[r2SCAN+rVV10] ZnMgPb2Te4 (space group P3m1): net magnetization = 0.0 μB per atom
[r2SCAN+U] double perovskite CrFeLa2O6 (space group R-3): net magnetization = 0.2 μB per atom
[r2SCAN+D4] Ta2O3BrCl3 (space group Cm): net magnetization = 0.0 μB per atom
[rev-vdW-DF2] SbPO4 (space group P21/m): net magnetization = 0.0 μB per atom
[PBEsol] RhH (space group P42/mmc) (remark: the magnetic order is undecided): net magnetization = 0.2 μB per atom
[r2SCAN] KMoSbO6 (space group Ima2): net magnetization = 0.0 μB per atom
[r2SCAN] NiPo2Cl (space group R-3m): net magnetization = 0.0 μB per atom
[PBE] Sc2TcH2 (space group I4/mmm): net magnetization = 0.0 μB per atom
[r2SCAN] Lu5BCF (space group P-3m1) (remark: the magnetic order is undecided): net magnetization = 0.1 μB per atom
[PBEsol] CdPdY2 (space group Fm-3m): net magnetization = 0.0 μB per atom
[vdW-DF-cx] K7O2Br3 (space group I4/mmm): net magnetization = 0.0 μB per atom
[r2SCAN] PtYAs (space group P63/mmc): net magnetization = 0.0 μB per atom
[rev-vdW-DF2] KI3 (space group C2/m): net magnetization = 0.0 μB per atom
[r2SCAN] CaFeN2 (space group I-42d): net magnetization = 0.0 μB per atom
[r2SCAN+rVV10] BePt (space group Pm-3m): net magnetization = 0.0 μB per atom
[r2SCAN+rVV10] KSeS (space group I-42d): net magnetization = 0.0 μB per atom
[optB86b-vdW] SrLiAs (space group Pnma): net magnetization = 0.0 μB per atom
[r2SCAN] Ga2ZnIr (space group Fm-3m): net magnetization = 0.0 μB per atom
[r2SCAN] Ca5Pd2 (space group C2/c): net magnetization = 0.0 μB per atom
[r2SCAN] Hf2CS MAX phase (space group P63/mmc): net magnetization = 0.0 μB per atom
[r2SCAN+rVV10] Ca2PI (space group R-3m): net magnetization = 0.0 μB per atom
[r2SCAN] CuYAs2 (space group P4/nmm): net magnetization = 0.0 μB per atom
[r2SCAN+rVV10] TlIrLi2H6 (space group P-31m): net magnetization = 0.0 μB per atom
[r2SCAN] PbK2GeI6 (space group Pc): net magnetization = 0.0 μB per atom
[r2SCAN+D4] LaOI (space group R-3m): net magnetization = 0.0 μB per atom
[r2SCAN] VRu3B8 (space group Pmm2): net magnetization = 0.0 μB per atom
[r2SCAN] MnAlSi (space group I4mm): net magnetization = 0.0 μB per atom
[r2SCAN] Sn2Li2Ge (space group P4/mbm): net magnetization = 0.0 μB per atom
[r2SCAN] Na2TiO3 (space group P21/c): net magnetization = 0.0 μB per atom
[r2SCAN+rVV10] ZrRaS3 (space group Pnma): net magnetization = 0.0 μB per atom
[r2SCAN] NdReOsB2 (space group F222) (remark: 4f moments left out): net magnetization = 0.0 μB per atom
[r2SCAN] Th2SbP (space group R-3m): net magnetization = 0.0 μB per atom